formula; space group; case; theory; remark; result
CaH4SeO6; C2/c; neutral vacant H site (Va_H) (site 1 of 2), 24 atoms per supercell; LAK; -; "total spin magnetic moment of the cell 1 μB; maximum local spin moment 0.765 μB"
CoCrO4; Cmcm; (110) surface, 4.5 Å film; HSE06 hybrid DFT; -; ionization potential 8.6 eV
In2BiSbO4; P2/m; -; HSE06 hybrid DFT; doubtful; density of states N(E) averaged over approximately E_F ± 0.4 eV 0.138 states/eV per atom
ilmenite-type LiNbO3; R-3; Sn substituting for Li, 1 in 8; AM05; doubtful: it includes the strain energy of another functional's geometry; ΔE_sub 3.7 eV
AgSbS2; Pnma; -; r2SCAN+SOC; -; conduction-band effective mass 0.39 m_e
La2O (110) surface; P4/mmm; film thickness 10.2 Å; DFT (PBEsol); -; density of states N(E) averaged over approximately E_F ± 0.2 eV 1.026 states/eV per atom
BaZnGe3; I4mm; Al substituting for Zn, 1 in 5; BEEF-vdW; doubtful: it includes the strain energy of another functional's geometry; ΔE_sub 0.1 eV
CsMoTeO6 (11-20) surface; P312; film thickness 10.7 Å; HSE06 hybrid DFT; doubtful: the cells may differ in a second way, such as a distortion that only some of them made, so their differences needn't come from the stated change; computed band gap 3.8 eV